TaPt<sub>6</sub>Sb (P4/mmm) by PBEsol → electronic DOS in a window of about ±0.2 eV centered on the Fermi energy 0.753 states/eV per atom
Ga<sub>3</sub>Al<sub>2</sub>N<sub>3</sub>Sb<sub>2</sub> (Cm) by TASK → electronic DOS in a window of about ±0.2 eV centered on the Fermi energy 0.084 states/eV per atom